Simulation summary

RPBE predicts that the Pr5Sn2Te2(001) surface in I4/mmm (slab: large) has a *CO adsorption energy ΔE from RPBE of -0.43 eV.
DFT-r2SCAN gives TiCoP in Pnma a B_0 of 226 GPa.
DFT-r2SCAN gives Ba4Sb6O19 in I41/amd a ΔE_f of -2.05 eV atom⁻¹.
DFT-r2SCAN predicts that Sr2CaB2N4 in R-3m has a ΔE_f of -1.32 eV atom⁻¹.
r2SCAN+U predicts that LiFe2InGa2O8 in P2/m has a calculated E_g^dir of 2.00 eV.
r2SCAN+rVV10 predicts that NbXeF7 in P21/c has a volume of 17.1 Å^3/atom.
r2SCAN+U, scaled to measurement gives KCa7GaSn6Te7O42 in P3 (ion: Mn2+) an E_em(Mn²⁺) from r²SCAN+U of 2.53 eV.
DFT-r2SCAN predicts that Li4Ca4Si2S5 in P-3m1 has a ΔE_f of -1.65 eV atom⁻¹.
DFT-r2SCAN gives a dilute Cu solute in W3MoC4 in Fmm2 an enthalpy of dissolution per Cu atom of 4.10 eV, a heat of solution of copper at its solubility limit of 4.10 eV, a Cu impurity relaxation volume Ω_rel of -0.8 Å^3 and a ΔH_sol(saturation) − ΔH_sol(elemental reference) of 0.00 eV.
DFT-HSE06 gives KGaH3 in P21/c a calculated E_g^dir of 4.62 eV.
r2SCAN+rVV10 predicts that Nb(SeO3)F3 in R-3 has a calculated E_g^dir of 4.05 eV.
the study of adsorption in HSE06+D4 (starting from r2SCAN+rVV10's structures) predicts that the K2VSbSeS4(011) surface in Pnma (slab: large) has an adsorption energy ΔE_H calculated with HSE06+D4 of -0.15 eV.